Simulation summary

We ran r2SCAN on Mg5Sc2O8 [#71] and found that its density is 3.60 g/cm³, its energy above competing phases is 124 meV/atom and its cohesive energy is 5.77 eV/atom.

When TaMo2SnN [#129] is calculated with r2SCAN, the formation energy is -0.40 eV/atom.

When MgNi4P2 [#136] is calculated with r2SCAN, the density is 6.33 g/cm³, the energy above competing phases is -2 meV/atom, the cohesive energy is 4.44 eV/atom and the states at Fermi level is 0.46 per eV per atom.

When Al3Te2S [#8] is calculated with HSEsol, the magnetic moment is 0.00 μB/atom.

We ran r2SCAN on Zr2Mn2FeSi [#63] and found that its mean energy of a set of vacancies is 2.74 eV.

When H2SiCO [#36] is calculated with r2SCAN+rVV10, the volume is 9.7 Å³/atom.

We ran r2SCAN on SeS (selenium monosulfide) [#148] and found that its bulk modulus is 10 GPa.

When h-BN-type ZnO [P63/mmc] is calculated with HSE06, the magnetic moment is 0.00 μB/atom. In the lab, ZnO (P63mc) shows a saturation moment per atom of 0.0045 μB (298 K, defect-induced magnetism, 480 nm thick film, maximum versus thickness; bulk is diamagnetic, SQUID magnetometry).

We ran r2SCAN on the (11-22) surface of SrNb2O6 [P-31m] and found that its surface energy is 0.78 J/m2.

When Cu2Ni2Mo3O12 [#15] is calculated with r2SCAN+U (remark: the magnetic order is undecided), the magnetic moment is 0.21 μB/atom.

We ran r2SCAN on Zr3Ru2OsB3 [#10] and found that its density is 9.68 g/cm³, its energy above competing phases is 42 meV/atom, its cohesive energy is 7.01 eV/atom and its states at Fermi level is 0.22 per eV per atom.

When Hg3Zn5Sn8P16 [#5] is calculated with DD-r2SCANH with spin-orbit coupling, the excess of the least direct gap over the band gap by DD-r2SCANH is 0.00 eV.

We ran r2SCAN+rVV10 on Sn3O2Br2 [#11] and found that its magnetic moment is 0.00 μB/atom.

When Bi8In3IrTa3AsO28 [P1] is calculated with HSE06, the calculated band gap is 2.39 eV.

We ran r2SCAN+rVV10 on AlNbSe2I5 [#12] and found that its formation energy is -0.69 eV/atom.

When the (0001) surface of Li2SnF6 [P-31m] (against: Si) is calculated with r2SCAN+rVV10, the semilocal ionisation energy is 10.52 eV and the semilocal electron affinity is 4.31 eV.

When Pd6GaSb [#123] is calculated with r2SCAN, the volume is 15.4 Å³/atom.

We ran r2SCAN on Co5Ir2Pd8 [#87] and found that its magnetic moment is 0.99 μB/atom.

When Ti2Ni4Pd5Al [#123] is calculated with LDA, the shear modulus is 100 GPa and the Young's modulus is 262 GPa.

When V3O7 (trivanadium heptaoxide) [#129] is calculated with r2SCAN, the density is 3.81 g/cm³, the energy above competing phases is 3 meV/atom, the cohesive energy is 5.92 eV/atom and the states at Fermi level is 0.07 per eV per atom. When V3O7 (C2/c) is measured, the density is 3.61 g/cm³.

When the (01-13) surface of BaLa2O2N [P-3m1] is calculated with r2SCAN+rVV10, the surface energy is 0.85 J/m2.

When MoO3 [I23] (ion: O, by: vacancy, directions: 1) is calculated with a search for hops corrected in HSE06 (with a learned potential, which alone relaxed some or all structures), the migration barrier for O by vacancies along the easiest path, by HSE06 is 0.21 eV.

When zircon scandium orthovanadate is calculated with r2SCAN+rVV10, the density is 3.81 g/cm³, the energy above competing phases is -81 meV/atom and the cohesive energy is 6.59 eV/atom. Experimentally, it has a density of 3600 kg/m³.

We ran DD-RSH-CAM with spin-orbit coupling on LiMgGeO2(BO3) [Pbam] and found that its calculated excess of the least direct gap over the band gap by DD-RSH-CAM is 0.00 eV.